Computed values

[HSE06] an O vacancy with added F near the interface of amorphous SiO2 on amorphous InGaZnO4, 3.1 Å into the amorphous InGaZnO4 from interface 2 (remark: one site in one model; a lower structure may be missing; not checked against measurements): passivation reaction energy (negative if exothermic) exchanging atoms with F2 molecules (Fermi level at mid-gap of amorphous InGaZnO4) = -3.57 eV, passivation reaction energy (negative if exothermic) from HF, releasing 1/2 H2 (Fermi level at mid-gap of amorphous InGaZnO4) = -0.67 eV